DFT results

initially bare Si(100), with buckled dimers (p(2×2)), after adsorbing 6.8 Cl per nm², 1.18 nm² cell / r2SCAN+rVV10 (remark: from a provisional projection) / mean Cl-Si ICOHP for added Cl bonded to 1 Si -7.25 eV / average covalent bond order ICOBI between Cl and Si for newly added Cl bonded to 1 Si 0.91
a rearranged form of α-cristobalite SiO2(101) with NH2, after replacing 4.9 NH2 per nm² by Cl, 1.63 nm² cell / r2SCAN+rVV10 (remark: from a provisional projection; the surface is metastable, as it has a lower form) / mean Cl-Si ICOHP for added Cl bonded to 1 Si -8.34 eV / average covalent bond order ICOBI between Cl and Si for newly added Cl bonded to 1 Si 0.92